When Ga2 S6 Se3 Te9 Zn16 [Cm, no. 8] (distant pair) is calculated with r²SCAN, the theoretical maximum bandgap in the neighbourhood of the Fermi energy is 0.714 eV and the theoretical HOMO-LUMO gap is 0.714 eV.